r2SCAN predicts that Fe6CrB2 (Immm) has a shortest B–B distance of 1.73 Å, a minimum Fe–B interatomic distance of 2.09 Å and a minimum Cr–Fe interatomic distance of 2.40 Å.